{"formula": "Pd2Ni4AgAuSn4", "sg": "Immm", "xc": "WC", "density of states within about 0.4 eV of the Fermi level [states/eV per atom]": 0.553}